DFT results

formula	symmetry	case	functional	remark	result
HfCl4 adsorbed on the clean m-HfO2(-111) surface	-	0.76 intact molecules per nm²	r2SCAN+rVV10	partly dissociated, with a bond stretched by over 18%	deformation energy of the surface 2.48 eV; deformation energy of the adsorbate 3.01 eV; interaction energy of the deformed adsorbate and surface -8.97 eV; nonlocal dispersion term of the adsorption energy -0.70 eV; zero-point energy change on adsorption 0.03 eV; highest harmonic wavenumber of the adsorbate 372 cm-1
amorphous InGaZnO4 of low density (5.24 g/cm³)	-	In atom (with a share of the trapped electrons; neighbours O at 2.10, 2.12 and 2.15 Å; nearest metal Ga at 2.60 Å; 4.62 Å from the defect) at interstitial H (charge -1; as a hydroxyl; nearest metals Ga at 2.5 Å, In at 2.6 Å, In at 2.8 Å, In at 2.8 Å and In at 3.1 Å)	DFT (r2SCAN)	not checked against measurements; a learned potential made the glass; metals trap two of the electrons, and in HSE06 such forms are almost never as stable as charge +1; without the cell's charged background, about 0.2 eV higher per unit of positive charge; with the core hole its sign may differ	initial-state In 1s binding-energy shift (relative to its element's mean in the defect-free film) 0.23 eV; initial-state In 1s binding-energy shift (relative to the same atom without the defect) -0.07 eV
tetragonal (P42/nmc) HfO2 with Y on 6.25% of the cation sites, compensating vacancies on 1.56% of the O sites and uncompensated vacancies on 3.12% of the O sites	-	stress-free, one quasi-random Hf30Y2O61 cell	hybrid DFT (HSE06)	the same calculation in r2SCAN+rVV10 missed its lab check; the tetragonal cell is distorted, and is tetragonal only on average; the cell is held, and may deform if free; functionals disagree widely	mean static permittivity (at fixed strain) 44.2; lowest principal static permittivity (at fixed strain) 20.4; middle principal static permittivity (at fixed strain) 41.9; highest principal static permittivity (at fixed strain) 70.3
the aqueous cleavage of the Si-O bond of Si(OH)3-OSi(OH)3 (a cluster model of SiO2) by F⁻	-	6 further explicit waters, etchant at 1 mol/L, associative path	PBE0-D3(BJ)/SMD//B3LYP-D4	this method missed its lab check; the change with temperature is unreliable	log10 of the Eyring rate per bond in s⁻¹ (80 °C, 1 mol/L of etchant) 3.3
YIr2Si2	I4/mmm	-	DFT (r2SCAN)	not checked against measurements	Fermi surface area summed over both spins 18.1 Å⁻²; mean Fermi velocity 6.89 ×10⁵ m/s; density of states at the Fermi level 0.380 states/(eV atom)
the reaction Ru(CH3)Cp(CO)2(g) + 3 HCHO(g) → Ru(s) + 3 C2H2(g) + 5 CO(g) + 4 H2(g)	-	-	ωB97M(2) with measured sublimation enthalpies	the same calculation in ωB97M-V missed its lab check	reaction enthalpy at 298 K 7.46 eV
cassiterite (tin(IV) oxide)	-	F at the O position adjacent to Al at the Sn position, charge 0, atom: O with 1 Al at 1.93 Å and 2 Sn at 2.06 to 2.07 Å, 1.9 Å from the defect	r2SCAN ΔSCF	such values missed their lab check	core-level O 1s binding-energy shift (relative to the perfect crystal) -0.33 eV; initial-state part of the O 1s shift (relative to the perfect crystal) -0.44 eV; final-state (screening) part of the O 1s shift (relative to the perfect crystal) 0.11 eV
Ge4Se3S	P-1	interstitial C, an ordered alloy	hybrid DFT (HSE06)	a lower state may be missing; this method missed its lab check	transition level above valence band (0/-2) 0.53 eV; transition level below conduction band (0/-2) 0.94 eV